Computed values

PBEsol+U gives Fe substituting for Mg in MgAuF5 [P-1] (1 in 4) a net spin moment of the cell of 4 μB and a largest spin moment on one atom of 4.259 μB.